Simulation summary

Q: What does r2SCAN+rVV10, against HSE06's band edges give for interstitial H (H(i)) in TmCu3I6 (space group P-31m, #162)?
A: The ΔE$_{form}$(H_i, q = +1, E$_{F}$ = E$_{VBM}$) for a H$_{2}$ gas reservoir is 1.10 eV.